First-principles data

Q: What does DFT (r2SCAN) give for Sn on Ge's site in rutile GeO2 (P42/mnm)?
A: The Q_Bader(Sn), q = 0 is 2.69 e.

Task: estimate the DFT (r2SCAN) result for F at 6.7 atoms per nm² sandwiched by CsCl-type RuSi(110) on either side (from bottom to top, no twist between close-packed directions) (remark: this method missed its lab check; an idealized interface; the parted faces rebuild; a lower structure may exist).
Answer: lowest work of separation over all cuts 2.03 J m-2

Q: What does hybrid DFT (HSE06) give for Zn on Al's site in α-Al2O3 (R-3c) (charge +1, spin 1, about C3 symmetry, nucleus: Al with 6 O at 1.84 to 1.98 Å, 1.9 Å from the atom with the most spin, mean of 3 alike) (remark: the sign means little, as η is near 1)?
A: The ²⁷Al C_Q is -2.30 MHz and the EFG asymmetry (V_xx − V_yy)/V_zz is 0.93.

Task: estimate the r²SCAN on r²SCAN+rVV10 geometries result for a free-standing (010) film of 6 cation layers cut from polar orthorhombic (Pca21) HfO2 (polar axis c, with 1 HF taken up on each face per 26 Å² cell) (remark: not checked against measurements).
Answer: surface energy γ (mean of both faces, relative to the crystal and free HF at 0 K) 0.6 J m-2, energy measured from the monoclinic (P21/c) bulk and a reservoir of free HF at 0 K 216.0 meV per cation, energy of the parent bulk crystal relative to the bulk monoclinic (P21/c) phase 61.7 meV per cation and binding energy per adsorbed HF relative to the pristine film (negative for favorable binding) -2.492 eV

Task: estimate the DFT-LDA result for ZrO2 with vanadium on 12.5% of its cation sites and charge-compensating vacancies on 3.12% of its cation sites, in the polar orthorhombic Pca2_1 phase (fully relaxed, single Zr27V4O64 SQS) (remark: not checked against measurements).
Answer: cell length a 5.239 Å, b lattice parameter 4.973 Å and lattice constant c 5.029 Å

Task: estimate the DFT (r2SCAN) result for Zn on Sn's site in rutile SnO2 (P42/mnm) (charge -2, atom: Sn with 6 O at 2.01 to 2.10 Å, 3.1 Å from the defect).
Answer: ground-state partial charge on tin from Bader analysis 2.57 e and shift in the QTAIM atomic charge of Sn from its value in the defect-free crystal -0.01 e

Task: estimate the r²SCAN+rVV10//rev-vdW-DF2 result for CCHCHCHCCHO/Ir(211) (remark: the same calculation in rev-vdW-DF2 missed its lab check).
Answer: energy of formation from CH4(g), H2O(g) and H2(g) 6.16 eV

Q: What does DFT (r2SCAN) give for Cu on Si's site in 4H-SiC (P63mc) (on the hexagonal site of Si, net spin 2 μB at charge -1 and 1 μB at charge -2) (remark: such energies were too low in their lab check)?
A: The vertical luminescence energy for conduction-band electron capture, initial defect charge -1 is 0.72 eV, the vertical absorption energy for exciting an electron from the defect at charge -2 to the conduction band is 1.22 eV, the vertical emission energy for radiative capture of a hole by the defect in charge state -2 is 1.39 eV and the vertical excitation energy from the VBM to the defect level, initial charge state -1 is 1.89 eV.

Task: estimate the ωB97M-V//ωB97X-D3(BJ) result for gaseous MoHF (name: fluorohydridomolybdenum).
Answer: Mo(4d) character of the hole left by vertical ionisation 50 %, Mo(5s) character of the hole left by vertical ionisation 38 %, F(2p) character of the hole left by vertical ionisation 5 %, share of the vertical-ionization hole orbital not accounted for by the isolated atoms' occupied shells 5 % and r_rms of the orbital vacated on vertical ionisation 1.5 Å

Task: estimate the r²SCAN+rVV10 result for coherently strained Zn on Al(111) (film thickness of 2 monolayers).
Answer: surface work function 4.46 eV, shortest interfacial bond length to substrate Al 2.75 Å and abs(m_s) per atom in the topmost layer, Hirshfeld partitioning 0.00 Bohr magnetons

Task: estimate the CCSD(T) with measured sublimation enthalpies and rev-vdW-DF2's formation energy of the solid result for the reaction 2 RhH(PF3)4(g) + 9 Al(CH3)3(g) + 7/2 H2(g) → Rh2Al9(s) + 8 PF3(g) + 18 CH3(g) + 9 CH4(g).
Answer: reaction enthalpy ΔH at T = 298 K 23.45 eV

Task: estimate the rev-vdW-DF2 result for the surface reaction CH3CH_ads → CH3_ads + CH_ads over Ru(10-11) (remark: not checked against measurements).
Answer: ΔE of reaction with adsorbates at infinite separation -0.94 eV

Q: What does HSE06-D3(BJ)//r²SCAN+rVV10 give for the etch reaction AlF3(s) + TMEDA(g) → AlF3(TMEDA)(g) (TMEDA = tetramethylethylenediamine) of bulk AlF3 crystal (R-3c) (remark: only r2SCAN+rVV10 has a lab check's verdict)?
A: The overall reaction energy, normalized per atom removed is 1.02 eV.

Task: estimate the ωB97M-V without VV10//ωB97X-D3(BJ) result for gaseous GaCl2(NMe3) (name: dichloro(trimethylamine)gallium).
Answer: permanent dipole moment 6.39 D

Q: What does r²SCAN+rVV10 give for monoclinic (P21/c) ZrO2 (clamped to the polar phase's (011) plane at +2% biaxial strain, in its own lowest orientation)?
A: The monoclinic β angle is 94.2 deg, the volume per cation is 33.43 Å^3 and the σ_∥ (mean in-plane stress, tensile positive) is -3.0 GPa.

Q: What does PBE0-D3(BJ)//ωB97X-D3(BJ) give for the gas-phase dissociative electron attachment e⁻ + AuMe(PMe3) → Au(PMe3)⁻ (as loosely held pieces) + CH3 (remark: not checked against measurements)?
A: The thermodynamic threshold energy at 0 K is 2.12 eV.